Calculated properties

V$_8$TiHfSi$_6$ in C2, neutral vanadium vacancy defect (Va$_{\mathrm{V}}$), 32-atom cell, from the pure elements
functional: PET-MAD-S 1.6 (machine-learned potential)
formation energy E$_f$: 2.86 eV

Ge$_5$Si$_7$ in Pm, neutral silicon vacancy defect (Vac$_{\mathrm{Si}}$) (site 6 of 7), 24-atom cell, Si-rich
functional: r²SCAN
formation energy E$_f$: 3.02 eV

Ag$_3$SeF$_2$ in Immm, neutral selenium vacancy defect (Vac$_{\mathrm{Se}}$), 30-atom cell, from the pure elements
functional: HSE06
remark: doubtful: it includes the strain energy of another functional's geometry
formation energy E$_f$: 0.38 eV

Hf3PtS8, neutral S vacancy (site 1 of 4) in a sheet, 36-atom cell, from the pure elements
functional: PBEsol
formation energy E$_f$: 1.68 eV

Pd2Te3 in P-3m1, neutral Te interstitial, 30-atom cell, Te-rich
functional: TM
remark: doubtful: it includes the strain energy of another functional's geometry
formation energy E$_f$: 1.01 eV

Y$_4$AsTe$_3$ in Cmmm, neutral nitrogen in an interstitial position (N$_{\mathrm{i}}$), 32-atom cell, from the pure elements
functional: LDA
remark: doubtful: it includes the strain energy of another functional's geometry
formation energy E$_f$: -1.76 eV

CdS in R3m, neutral S vacancy (site 3 of 3), 24-atom cell, S-rich
functional: HSE06
remark: doubtful: it includes the strain energy of another functional's geometry
formation energy E$_f$: 3.10 eV

ScTe in P4/nmm, neutral Te interstitial, 32-atom cell, Sc-rich
functional: PET-MAD-S 1.6 (machine-learned potential)
formation energy E$_f$: 3.99 eV

Hf$_2$SiAsTe$_2$, neutral silicon vacancy defect (Vac$_{\mathrm{Si}}$) in a sheet, 54-atom cell, from the pure elements
functional: AM05
remark: doubtful: it includes the strain energy of another functional's geometry
formation energy E$_f$: 1.18 eV

Ga3Al5PAs7 in Pm, neutral As vacancy (site 7 of 7), 32-atom cell, from the pure elements
functional: PBEsol+D3(BJ)
remark: doubtful: it includes the strain energy of another functional's geometry
formation energy E$_f$: 3.74 eV

W3MoSSe7 in Pm, neutral W vacancy (site 2 of 3), 24-atom cell, from the pure elements
functional: HSE06
remark: doubtful: it includes the strain energy of another functional's geometry
formation energy E$_f$: 5.41 eV

AlIn$_3$P$_2$Sb$_2$ in Fmm2, neutral antimony vacancy defect (Vac$_{\mathrm{Sb}}$), 32-atom cell, from the pure elements
functional: PBEsol
formation energy E$_f$: 1.92 eV